Calculated properties

Tetrakis(dimethylamido)hafnium adsorbed on a full inhibitor layer of aniline (bound by aniline + OH* → C6H6N* + H2O; 4.5 per nm²) on a-Al2O3 (7.2 OH/nm²) (1.11 nm² cell, gas at 10 Pa) was studied in transition-state theory on r2SCAN+rVV10 (remark: not checked against measurements; one patch of a glass that a learned potential made; the slab has a lower form; with estimated vibrations), where its log10 of the equilibrium site occupancy (fraction of sites) by the intact molecule at 250 °C, neglecting reactions equals -9.2.
(dimethylamino)dimethyl(octyl)silane adsorbed on methylated amorphous SiO2 (a model of SiOCH), with 2.8 Si-CH3 and 1.4 OH per nm² (2.90 nm² cell) was studied in transition-state theory on r2SCAN+rVV10 (remark: not checked against measurements; one patch of a glass that a learned potential made; the slab may have a lower form), where its activation energy of non-dissociative desorption at 250 °C (Arrhenius) equals 1.02 eV, its log10 A (s⁻¹), molecular desorption, 250 °C equals 20.9, its log10 of the rate coefficient for molecular desorption in s⁻¹ at 150 °C equals 8.7, its log10 of the rate coefficient for molecular desorption in s⁻¹ at 250 °C equals 11.1 and its log10 of the rate coefficient for molecular desorption in s⁻¹ at 350 °C equals 12.6.
Within PBEsol on HSE06 geometries, the vacancy-vacancy pair (Va(Sr)–Va(O)) in antiferrodistortive STO (charge +1, spin 1/2, on the O site with 4 Sr and 2 Ti at a mean 2.49 Å, about C1 symmetry, nucleus: Sr with 12 O at 2.64 to 2.96 Å, 2.94 Å from the atom with the most spin) (remark: this charge is never the stable one; some of the distortion may be the host's own; the isotropic part lacks core polarization) is found to have an isotropic HFC of ⁸⁷Sr of 1.32 MHz and an axial part (A∥ − A_iso)/2 of the ⁸⁷Sr hyperfine interaction of 0.05 MHz.
Within r2SCAN+rVV10, polar orthorhombic (Pca21) ZrO2 with Sr on 3.12% of the cation sites and compensating vacancies on 1.56% of the O sites ((001) film at -3% biaxial strain, one quasi-random Zr31SrO63 cell, single domain, axis 1 the long one and 3 along the polarization as counted from fluorite) is found to have an elastic stiffness coefficient C33, clamped-ion contribution of 430 GPa.
Within r²SCAN, cadmium-doped ZnO, hexagonal BN-like polymorph with planarity enforced, 41.7% cation-site doping (stress-free, one quasi-random Zn28Cd20O48 cell) (remark: not checked against measurements) is found to have a unit-cell edge length a of 3.593 Å and a c-axis lattice parameter of 4.630 Å.
An O atom (bonded to 2 In and 2 Zn at 1.98 to 2.30 Å) in amorphous In-Zn-O with In:Zn = 1:3 (defect-free, quenched sample 3) was studied in r²SCAN (remark: such values missed their lab check; a learned potential made the glass), where its C_Q (e²qQ/h) of ¹⁷O equals -2.76 MHz and its quadrupolar asymmetry parameter ηQ equals 0.50.
gaseous Mo(PF3)5 (name: pentakis(trifluorophosphine)molybdenum) was studied in ωB97M-V without VV10//ωB97X-D3(BJ), where its permanent electric dipole moment equals 2.17 D.
the first transition state in the aqueous oxidation of the Si-Si bond of Si(OH)3-SiH3 (a cluster model of silicon) by H2O2 (4 further explicit waters, etchant at 1 mol/L, multistep oxidation; at this point: Si-O forms and H transfer) was studied in ωB97M-V/SMD//B3LYP-D4, where its Wiberg bond order between the central Si and the leaving Si equals 0.85, its q_IAO(central Si) equals 1.53 e, its leaving Si atom charge (IAO) equals 0.26 e and its Wiberg index for the partially formed Si-O bond equals 0.36.
the aqueous conversion of [Bi(C2H3N3)(H2O)7]³⁺ (square antiprismatic, singlet, ligand bound by 1 ring N, protonated at ring N) to [Bi(C2H3N3)(H2O)8]³⁺ (capped square antiprismatic, singlet, ligand bound by 1 ring N, protonated at ring N) (balanced by liquid water; ligand, in any protonation state: 1,2,4-triazole) was studied in LC-ωPBE-D3(BJ)/SMD//B3LYP-D4 with no outer waters (remark: not checked against measurements), where its change in standard Gibbs free energy at 25 °C equals 20.4 kJ mol⁻¹.
Within HSE, Sc-substituted polar orthorhombic HfO2 with Sc on 6.25% of cation sites, having compensating vacancies on 1.56% and uncompensated vacancies on 3.12% of its O sites (stress-free, one quasi-random Hf30Sc2O61 cell, single domain, axis 1 the long one and 3 along the polarization as counted from fluorite) (remark: not checked against measurements) is found to have an elastic modulus C44 of 90 GPa, an elastic modulus C55 of 81 GPa and an elastic modulus C66 of 119 GPa.
A Ga atom (bonded to 4 O; 3.81 Å from the defect) at an O vacancy (charge 0; the missing O was bonded to 2 In and 1 Ga; nearest metals Ga at 1.5 Å, In at 1.8 Å, In at 2.4 Å, Zn at 3.2 Å and Zn at 3.2 Å) in amorphous InGaZnO4 (cooled at 3 K/ps) was studied in r²SCAN (remark: such values missed their lab check; a learned potential made the glass), where its ⁷¹Ga quadrupolar coupling constant C_Q equals 22.8 MHz and its quadrupolar asymmetry parameter ηQ equals 0.58.
the reaction of Co(CH2CHCH2)(CO)3 with N2H4 to form Co(NH2NH)(CO)3 and CH3CHCH2 in the gas phase was studied in ωB97M-V//ωB97X-D3(BJ) (remark: this method missed its lab check on transition metals' reaction enthalpies), where its ΔH_rxn at 298 K equals 31.8 kJ mol⁻¹, its Gibbs free energy change for the reaction at 100 °C and 1 bar equals 22.7 kJ mol⁻¹, its Gibbs free energy change for the reaction at 200 °C and 1 bar equals 20.2 kJ mol⁻¹, its Gibbs free energy change for the reaction at 300 °C and 1 bar equals 17.7 kJ mol⁻¹ and its Gibbs free energy change for the reaction at 400 °C and 1 bar equals 15.3 kJ mol⁻¹.
Ca on Al's site in wurtzite AlN in P63mc (charge -1, no free-carrier scattering, 1e20 defects/cm³, averaged over directions) was studied in PBEsol (partly with r2SCAN force constants) + T-matrix and Boltzmann transport (remark: the same calculation in r2SCAN missed its lab check on dopants that give free carriers; the defect's scattering is probably a little low), where its phonon thermal conductivity kph at 300 K for a Casimir length of 20 nm equals 28.3 W/m·K, its phonon thermal conductivity kph at 300 K for a Casimir length of 100 nm equals 58.5 W/m·K and its phonon thermal conductivity kph at 300 K for a Casimir length of 1000 nm equals 95.8 W/m·K.
the SnH(CO)⁺ + H + 2e⁻ channel in electron ionization of gaseous SnH2(CO) was studied in CCSD(T)//ωB97X-D3(BJ) (remark: not checked against measurements), where its minimum energy thermochemically required for the reaction at 0 K equals 9.61 eV.
Ru(CH3C(O)CHC(CH2)O)(acac)(CO)2 adsorbed on Ru(0001) (acac: acetylacetonate) was studied in rev-vdW-DF2, where its net charge of the adsorbed species by Bader analysis equals -1.55 e, its adsorption-induced work function change at a coverage of one adsorbate per 1.59 nm² equals -0.81 eV and its upper end of the adsorbate's harmonic vibrational spectrum equals 3133 1/cm.
A neutral Ir vacancy in IrAl in Pm-3m (removed Ir referred to the pure element) was studied in r²SCAN (remark: not checked against measurements; the real crystal is probably full of vacancies, unlike this ideal one), where its formation energy E_f equals 0.7 eV.
an interstitial O2 molecule in amorphous In-Ga-Zn oxide (In:Ga:Zn = 1:2:1) was studied in HISS (remark: a learned potential made the glass; not checked against measurements, and a related check on crystals missed), where its standard deviation over sites beside voids of the effective correlation energy U equals 0.39 eV.
gaseous IrF2Cl⁻ (doublet, anion of: chlorodifluoroiridium) was studied in ωB97X-D3(BJ) (remark: a ground state's spin is unsure), where its Hirshfeld atomic charge of Ir equals 0.06 e, its Hirshfeld net atomic charge on each fluorine equals -0.36 e, its Hirshfeld atomic charge of Cl equals -0.33 e, its Hirshfeld ρs(Ir) equals 0.86, its integrated spin density on each F atom (Hirshfeld partitioning) equals 0.07 and its Hirshfeld ρs(Cl) equals -0.01.
Within ωB97X-D3(BJ), gaseous CF3OH (name: trifluoromethanol) is found to have a lowest F Hirshfeld atomic charge of -0.10 e, a highest net charge on an individual fluorine atom from Hirshfeld population analysis of -0.07 e, a Hirshfeld atomic charge of C of 0.27 e and a Hirshfeld group charge of OH of 0.00 e.
sphalerite-structure GaN:(Mg,Si) with 8.33 at.% Mg and 8.33 at.% Si relative to all cations (stress-free, one quasi-random Ga40Mg4Si4N48 cell) was studied in GGA-PBEsol (remark: the same calculation in HSE06 missed its lab check), where its theoretical band gap (counting any defect levels) equals 1.6 eV.
An In atom (bonded to 5 O; 3.78 Å from the defect) at an O vacancy holding one H (charge +1; as H on metal; the missing O was bonded to 3 In and 1 Ga; nearest metals In at 2.2 Å, In at 2.3 Å, Zn at 2.8 Å, In at 2.8 Å and Ga at 3.3 Å) in amorphous 4:1:1 indium-gallium-zinc oxide was studied in r²SCAN (remark: such values missed their lab check, which had only other elements; a learned potential made the glass), where its C_Q (e²qQ/h) of ¹¹⁵In equals -156 MHz and its quadrupolar asymmetry parameter ηQ equals 0.41.
Cr on Hf's site in monoclinic HfO2 in P21/c (net spin 3 μB at charge -1 and 4 μB at charge -2) was studied in HSE, where its generalised configuration coordinate offset ΔQ between the -1 and -2 charge states equals 6.12 amu^½ Å and its maximum atomic displacement between charge states -1 and -2 equals 0.65 Å.
Within DD-PBE0 on HSE06 geometries, the Pt-As pair (Pt(Si)–As(Si)) in Si (silicon) (charge 0, spin 1/2, about Cs symmetry, nucleus: As with 3 Si at 2.37 to 2.38 Å and 1 Pt at 2.43 Å, part of the defect, 2.43 Å from the atom with the most spin) (remark: the isotropic part lacks core polarization) is found to have a Fermi contact hyperfine constant of ⁷⁵As of -35.1 MHz and a ⁷⁵As anisotropic HFCC (A∥ − A_iso)/2 of -1.52 MHz.
Within r2SCAN+rVV10, V(NMe2)4 adsorbed on bare Cu(111) (coverage 1.14 per nm², intact) is found to have a net charge of the adsorbed species by Bader partitioning of -0.04 e, a Φ(with adsorbate) − Φ(without adsorbate) of -2.20 eV and an absolute value of the Hirshfeld magnetic moment on the adsorbate of 1.02 Bohr magnetons.